Simulation summary

Formula & Symmetry & Case & Functional & a [angstrom] & c-axis length [angstrom] \\
\hline
CoNiSi4 & P4/mmm, #123 & at a (001) biaxial strain of -1% & GGA-PBEsol & 3.733 & 5.412 \\